DFT results

Calculations on the mean line of the regular Si atoms inside the amorphous SiO2 on the channel's lower face in a stack of Al-doped HfO2/SiO2 on Si(001) with HSE06 ΔSCF (remark: one small model of the interface; includes this model's interface dipole) yield a core-level Si 2p binding energy (from the valence band maximum of Si, calibrated to one measured line) of 103.16 eV.